First-principles data

Within ωB97M-V//ωB97X-D3(BJ), gaseous YCl2(PH3) (name: dichloro(phosphine)yttrium) (remark: not checked against measurements) is found to have an adiabatic ionisation energy of 5.55 eV.

Within ωB97X-D3(BJ), gaseous Cu(NH3) (name: amminecopper) is found to have a vibrational zero-point energy of 1.015 eV, a min. harmonic vib. freq. of 275 cm⁻¹ and a highest harmonic vibrational frequency of 3609 cm⁻¹.

Within DFT-PBEsol, tetragonal (P42/nmc) ZrO2 with Gd on 6.25% of the cation sites, Si on 3.12% of the cation sites and compensating vacancies on 1.56% of the O sites (stress-free, one quasi-random Zr29Gd2SiO63 cell) (remark: not checked against measurements) is found to have a mean optical dielectric constant of 5.44.

Within optB88-vdW//rev-vdW-DF2, HCl* on N-precovered Mo(110), 8.0 N nm⁻² (1.12 nm² cell) (remark: the same calculation in rev-vdW-DF2 missed its lab check on clean surfaces; an adsorbed state may be short-lived) is found to have an E$_{ad}$ (negative = bound) of -0.35 eV.

the gas-phase ligand exchange MoF5 + BH3 → MoHF4 + BH2F was studied in ωB97M-V//ωB97X-D3(BJ) (remark: not checked against measurements), where its H(products) − H(reactants) at 298 K equals -64.2 kJ mol⁻¹, its Gibbs free energy change for the reaction at 100 °C and 1 bar equals -68.6 kJ mol⁻¹, its Gibbs free energy change for the reaction at 200 °C and 1 bar equals -70.0 kJ mol⁻¹, its Gibbs free energy change for the reaction at 300 °C and 1 bar equals -71.3 kJ mol⁻¹ and its Gibbs free energy change for the reaction at 400 °C and 1 bar equals -72.7 kJ mol⁻¹.

the gas-phase dissociation MnCpF → MnF + Cp was studied in PBE0-D3(BJ)//ωB97X-D3(BJ) (remark: not checked against measurements), where its 0 K bond dissociation energy equals 3.18 eV.

The nitrogen-tin pair (N$_{i}$–Sn$_{Hf}$) in monoclinic HfO$_{2}$ (charge +1, C1 symmetry, local vibrational mode: the only one) was studied in DFT-r2SCAN (remark: its lab check passed, but had no case like this), where its Δω$_{harm}$ (¹⁴N → ¹⁵N at the defect N) equals -15.0 cm⁻¹ and its harmonic wavenumber shift Δν for ¹⁸O-for-¹⁶O substitution at one oxygen atom 1.45 Å from the defect's nitrogen equals -15.9 cm⁻¹.

a two-quintuple-layer α-In$_{2}$Se$_{3}$ slab with stacking sequence AbBcA-BaCcB and both tetrahedral sides turned away from the van der Waals gap (at +4% biaxial strain, sites lettered from the bottom, anions in capitals) was studied in rev-vdW-DF2 (remark: not checked against measurements; rough, as the gap is nearly or fully closed), where its ΔV (top vacuum − bottom vacuum) equals 31.4 mV, its interlayer shear frequency ω$_{S}$ in the rigid-layer model equals 14.2 cm⁻¹, its rigid-layer breathing mode frequency equals 22.4 cm⁻¹ and its avg. ESP at upper-layer atoms minus avg. ESP at lower-layer atoms equals 32.9 mV.

As on N's site in beta-Si3N4 (space group P63/m) (charge -3, spin 1/2, on the N site with 3 Si at a mean 1.74 Å, about C1 symmetry, nucleus: Si with 4 N at 1.75 to 1.79 Å, 2.63 Å from the atom with the most spin) was studied in DD-PBE0 on HSE06 geometries (remark: this charge is never the stable one), where its Voronoi spin population of the atom equals 0.031 electrons.

Within DFT-r2SCAN, Cu substituting for Co at the Σ11 (113)[1-10] symmetric tilt grain boundary in fluorite CoSi2 (one solute atom per 0.94 nm²) (remark: not checked against measurements) is found to have a solute segregation energy to the energetically preferred site from a substitutional site in bulk CoSi$_{2}$ (negative if bound) of -0.01 eV.

an isolated GaN(11-20) slab of 8 cation planes built from the P6_3mc wurtzite phase (bare) was studied in r2SCAN on r2SCAN+rVV10 geometries (remark: not checked against measurements), where its surface energy (mean of both faces) equals 1.96 J m⁻², its E − E$_{bulk}$(wurtzite, P63mc) equals 438.4 meV per cation and its magnitude of the vacuum-level offset between the two faces equals 0.00 eV.

the cleavage of the Ge–O bond by H$_{3}$PO$_{4}$ in water for the Ge(OH)$_{2}$F-OGe(OH)$_{3}$ cluster model of GeO$_{2}$ (3 further explicit waters, etchant at 1 mol/L, associative path) was studied in ωB97M-V/C-PCM//B3LYP-D4 (remark: this method missed its lab check), where its Gibbs free energy of the product complex relative to the separated reactants at 25 °C equals 38.5 kJ mol⁻¹.

the (31-42) twinning boundary in the WC-type phase of WC was studied in DFT-r2SCAN (remark: not checked against measurements), where its separation energy equals 4.68 J m⁻².

HCN adsorbed on Si-terminated HfSi(210) (axes b < c < a) was studied in r2SCAN+rVV10//rev-vdW-DF2 (remark: the same calculation in rev-vdW-DF2 missed its lab check), where its E$_{ad}$ (negative = bound) equals -1.94 eV and its energy of formation from CH$_{4}$(g), NH$_{3}$(g) and H$_{2}$(g) equals 1.64 eV.

Within transition-state theory on optB88-vdW//r2SCAN+rVV10, tetrakis(dimethylamido)hafnium adsorbed on a full inhibitor layer of aniline (bound by aniline → aniline*; 1.8 per nm²), less one molecule per cell, on Pt (111), bare (1.67 nm² cell, gas at 10 Pa) (remark: not checked against measurements; with estimated vibrations) is found to have a log10 of the fractional coverage of physisorbed or chemisorbed intact molecules in equilibrium with the gas at 250 °C, not counting reactions of 0.0.

A missing hafnium atom in ordered Hf$_{0.5}$Zr$_{0.5}$O$_{2}$ (space group Pc) (polar orthorhombic phase, Hf and Zr in alternate (001) planes, charge -1, spin 1/2, about C1 symmetry, nucleus: Zr with 7 O at 2.04 to 2.29 Å, 5.12 Å from the atom with the most spin) was studied in r2SCAN on HSE06 geometries (remark: the state is in doubt; the sign means little, as η is near 1), where its e²qQ/h (⁹¹Zr) equals 26.9 MHz.

AlCl3-adsorbed hydroxylated m-ZrO2 (-111) surface, 4.5 bridging OH groups/nm² (coverage 0.75 per nm², intact) was studied in rev-vdW-DF2//r2SCAN+rVV10 (remark: not checked against measurements; counts from the monomer, though the vapour can be largely dimers; a bond of the surface opens), where its energy of adsorption, negative when adsorption is favorable equals -3.27 eV.

polar orthorhombic (Pca21) Hf0.5Zr0.5O2 with Sc on 6.25% of the cation sites and compensating vacancies on 1.56% of the O sites (clamped to the polar phase's (001) plane at 0% biaxial strain, in its own lowest orientation, one quasi-random Hf15Zr15Sc2O63 cell) was studied in DFT (LDA) (remark: not checked against measurements), where its smallest of the three pseudocubic lattice parameters equals 4.996 Å, its intermediate pseudocubic lattice parameter equals 5.024 Å and its largest of the three pseudocubic cell lengths equals 5.187 Å.

Within DD-PBE0 on r2SCAN geometries, a single Pb atom inserted into an amorphous SiCN:H network with 39 at.% H (Fermi level at mid-gap) (remark: not checked against measurements; the glass is a bond-switching model; no lower charge was tried) is found to have a thermodynamically stable charge state of 0.00 e.

gaseous SiH3(NCO) (name: (isocyanato)silane) was studied in ωB97M-V//ωB97X-D3(BJ) (remark: not checked against measurements), where its ionisation energy (vertical) equals 11.10 eV and its adiabatic ionisation energy equals 10.78 eV.

Within DD-r2SCAN, Si on Ga's site next to a vacancy of As in zinc-blende GaAs (space group F-43m) (net spin 1 μB at charge +1 and 0 μB at charge 0) (remark: one charge is never the lowest (negative U); such values missed their lab check) is found to have a lattice relaxation energy in charge state +1, starting from the relaxed structure of charge state 0 of 0.25 eV, an electron–phonon coupling strength (Huang–Rhys factor) in charge state +1, from the geometry of charge state 0 of 15, an effective phonon frequency ħΩ for charge state +1 in the +1/0 configuration coordinate diagram of 16 meV, a lattice relaxation energy in charge state 0, starting from the relaxed structure of charge state +1 of 0.34 eV, an electron–phonon coupling strength (Huang–Rhys factor) in charge state 0, from the geometry of charge state +1 of 17 and an effective phonon frequency ħΩ for charge state 0 in the +1/0 configuration coordinate diagram of 20 meV.

tetragonal P42/nmc HfO$_{2}$ with Yb substituting 18.8% of the cation sites and charge-compensating vacancies on 4.69% of the O sites (stress-free, one quasi-random Hf26Yb6O61 cell) was studied in r2SCAN+rVV10 (remark: not checked against measurements; the tetragonal cell is distorted, and is tetragonal only on average; nearer to cubic than to tetragonal), where its polycrystalline bulk modulus in the Hill approximation equals 215 GPa and its VRH shear modulus equals 81 GPa.

Within DFT (LDA), wurtzite Al0.75Sc0.25N with La on 8.33% of the cation sites ((0001) film at -1% biaxial strain, one quasi-random Al32Sc12La4N48 cell, lowest unconstrained path found for polarization reversal in 48 formula units) (remark: not checked against measurements) is found to have a ferroelectric switching barrier of 59.5 meV per formula unit.

a single gas-phase pair of neutral Cr and La atoms (lowest electronic state found, classical scattering by the repulsive part of the potential, by centre-of-mass energy) was studied in scalar-relativistic CCSD(T) (remark: not checked against measurements; less sure, as one determinant describes the pair poorly), where its momentum-transfer cross section at 100 eV equals 4.24 Å², its momentum-transfer cross section at 300 eV equals 2.71 Å², its momentum-transfer cross section at 1000 eV equals 1.49 Å² and its momentum-transfer cross section at 3000 eV equals 0.784 Å².